Computed values

r2SCAN+rVV10 gives In₂ONCl (R-3m, #166) a m*_DOS,e of 0.24 m₀, an electron effective mass in the lightest direction of 0.24 m₀, an electron effective mass in the heaviest direction of 0.29 m₀, a splitting between the lowest and next conduction bands at the conduction band minimum of 1.63 eV, a density of states effective mass of holes mdh of 5.08 m₀ and a lowest hole effective mass in any crystal direction of 1.45 m₀. r2SCAN+rVV10 gives Sr3Mg5BeN6 (Cmc21) a m*_DOS,e of 0.27 m₀, an electron effective mass in the lightest direction of 0.23 m₀, an electron effective mass in the heaviest direction of 0.32 m₀, a splitting between the lowest and next conduction bands at the conduction band minimum of 1.34 eV, a density of states effective mass of holes mdh of 4.81 m₀ and a lowest hole effective mass in any crystal direction of 2.40 m₀. r2SCAN predicts that Li₄Pb₂Si₃O₁₂ (R-3c, #167) has a m*_DOS,e of 0.53 m₀, an electron effective mass in the lightest direction of 0.53 m₀, an electron effective mass in the heaviest direction of 0.59 m₀, a splitting between the lowest and next conduction bands at the conduction band minimum of 0.48 eV, a density of states effective mass of holes mdh of 3.36 m₀ and a lowest hole effective mass in any crystal direction of 2.63 m₀. r2SCAN+rVV10 predicts that TlCuS (P4/nmm, #129) has a m*_DOS,e of 1.04 m₀, an electron effective mass in the lightest direction of 0.32 m₀, an electron effective mass in the heaviest direction of 0.35 m₀, a splitting between the lowest and next conduction bands at the conduction band minimum of 1.16 eV, a density of states effective mass of holes mdh of 1.74 m₀ and a lowest hole effective mass in any crystal direction of 0.49 m₀. r2SCAN+D4 predicts that Li₃(OH)₂I (Pmmn, #59) has a m*_DOS,e of 0.49 m₀, a closest approach in energy of the next band to the lowest conduction band in the vicinity of the CBM of 1.00 eV, an electron effective mass in the lightest direction of 0.40 m₀, an electron effective mass in the heaviest direction of 0.56 m₀, a splitting between the lowest and next conduction bands at the conduction band minimum of 1.14 eV and a density of states effective mass of holes mdh of 3.59 m₀. r2SCAN+rVV10 gives cesium hexachloropalladate(IV) (Cs₂PdCl₆) (Fm-3m, #225) a m*_DOS,e of 1.82 m₀, an electron effective mass in the lightest direction of 0.93 m₀, an electron effective mass in the heaviest direction of 0.93 m₀, a splitting between the lowest and next conduction bands at the conduction band minimum of 0.75 eV, a density of states effective mass of holes mdh of 9.08 m₀ and a lowest hole effective mass in any crystal direction of 2.60 m₀. r2SCAN+rVV10 gives GaSeCl (Pnnm, #58) a m*_DOS,e of 0.34 m₀, an electron effective mass in the lightest direction of 0.20 m₀, an electron effective mass in the heaviest direction of 0.54 m₀, a splitting between the lowest and next conduction bands at the conduction band minimum of 0.57 eV, a density of states effective mass of holes mdh of 4.63 m₀ and a lowest hole effective mass in any crystal direction of 1.30 m₀. r2SCAN+rVV10 gives silver antimony sulfide (AgSbS₂) (Fd-3m, #227) a m*_DOS,e of 0.96 m₀, an electron effective mass in the lightest direction of 0.24 m₀, an electron effective mass in the heaviest direction of 0.24 m₀, a splitting between the lowest and next conduction bands at the conduction band minimum of 0.33 eV, a density of states effective mass of holes mdh of 2.40 m₀ and a lowest hole effective mass in any crystal direction of 0.39 m₀. r2SCAN+rVV10 predicts that K₂NiPt₂Te₄ (Fmmm, #69) has a m*_DOS,e of 0.76 m₀, an electron effective mass in the lightest direction of 0.34 m₀, an electron effective mass in the heaviest direction of 0.68 m₀, a splitting between the lowest and next conduction bands at the conduction band minimum of 1.10 eV, a density of states effective mass of holes mdh of 0.98 m₀ and a lowest hole effective mass in any crystal direction of 0.41 m₀. r2SCAN predicts that LiBiO2 (P2/c) has a m*_DOS,e of 0.95 m₀, an electron effective mass in the lightest direction of 0.28 m₀, an electron effective mass in the heaviest direction of 2.85 m₀, a splitting between the lowest and next conduction bands at the conduction band minimum of 0.17 eV, a density of states effective mass of holes mdh of 2.73 m₀ and a lowest hole effective mass in any crystal direction of 1.09 m₀. r2SCAN+rVV10 predicts that laurionite-type lead hydroxyiodide has a m*_DOS,e of 1.32 m₀, an electron effective mass in the lightest direction of 0.36 m₀, an electron effective mass in the heaviest direction of 2.85 m₀, a splitting between the lowest and next conduction bands at the conduction band minimum of 0.52 eV, a density of states effective mass of holes mdh of 3.27 m₀ and a lowest hole effective mass in any crystal direction of 1.01 m₀. r2SCAN+rVV10 predicts that AsTeI (P3m1, #156) has a m*_DOS,e of 1.21 m₀, an electron effective mass in the lightest direction of 0.47 m₀, an electron effective mass in the heaviest direction of 0.75 m₀, a splitting between the lowest and next conduction bands at the conduction band minimum of 0.36 eV, a density of states effective mass of holes mdh of 3.14 m₀ and a lowest hole effective mass in any crystal direction of 0.50 m₀.